{"compound": "rhombohedral barium lanthanum tantalum sulfide (Ba2LaTaS6)", "space_group": "R-3", "method": "hybrid DFT (HSE06)", "ΔH_f [eV per atom]": -1.90}
{"compound": "cubic Li3SeF", "space_group": "Pm-3m", "method": "r2SCAN+D3(BJ)", "ΔH_f [eV per atom]": -2.09}
{"compound": "monoclinic potassium gold sulfide (KAuS3)", "space_group": "C2/c", "method": "mBEEF", "ΔH_f [eV per atom]": -0.57}
{"compound": "monoclinic lutetium tantalum niobium selenide (Lu2TaNbSe8)", "space_group": "C2", "method": "DFT (LDA)", "remark": "doubtful: it includes the strain energy of another functional's geometry", "ΔH_f [eV per atom]": -1.02}